[r²SCAN+rVV10] hydroxylated α-Al2O3 (0001) facet with bridge-bonded OH at a surface concentration of 15.3/nm², Cr atom (in C5CrO5; bonded to 5 C, and to O of the surface) of the adsorbed product of the step Cr(CO)6 → Cr(CO)5* + CO, surface concentration Γ = 0.73 nm⁻² (remark: the product may have lower forms): shortest Cr–C bond = 1.82 Å, largest bonded Cr–C distance = 1.90 Å, d(Cr–O_surf) = 2.30 Å, perpendicular height above the outermost heavy atom of the adsorbate-free substrate = 2.5 Å